First-principles data

When TlHgBr5 in C2/c, monoclinic is calculated with r²SCAN+rVV10, the number of electrons in occupied 6s states per Tl atom is 1.2, the VBM-referenced center of mass of the occupied Tl 6s partial DOS is -6.22 eV, the number of electrons in occupied 6p states per Tl atom is 1.3, the number of electrons in occupied 5d states per Hg atom is 10, the VBM-referenced center of mass of the occupied Hg 5d partial DOS is -5.74 eV and the number of electrons in occupied 4p states per Br atom is 5.4.
When La3CoAl in C2/m is calculated with DFT (r2SCAN), the number of electrons in occupied 5d states per La atom is 2.3, the centre of gravity of the occupied La 5d states with respect to the Fermi energy is -1.53 eV, the number of electrons in occupied 4f states per La atom is 0.2, the centre of gravity of the occupied La 4f states with respect to the Fermi energy is -1.23 eV, the number of electrons in occupied 3d states per Co atom is 7.9 and the centre of gravity of the occupied Co 3d states with respect to the Fermi energy is -1.73 eV.
We ran DFT (r2SCAN) on Y2CoSb in P2_1/m, monoclinic and found that its number of electrons in occupied 4d states per Y atom is 2.1, its centre of gravity of the occupied Y 4d states with respect to the Fermi energy is -1.90 eV, its number of electrons in occupied 3d states per Co atom is 7.8, its centre of gravity of the occupied Co 3d states with respect to the Fermi energy is -2.05 eV, its number of electrons in occupied 5s states per Sb atom is 1.5 and its centre of gravity of the occupied Sb 5s states with respect to the Fermi energy is -9.95 eV.
When CrPd6Zn5 in Cmmm is calculated with DFT (r2SCAN), the number of electrons in occupied 3d states per Cr atom is 5.0, the centre of gravity of the occupied Cr 3d states with respect to the Fermi energy is -1.73 eV, the number of electrons in occupied 4d states per Pd atom is 9.5, the centre of gravity of the occupied Pd 4d states with respect to the Fermi energy is -3.31 eV, the number of electrons in occupied 3d states per Zn atom is 10 and the centre of gravity of the occupied Zn 3d states with respect to the Fermi energy is -7.43 eV.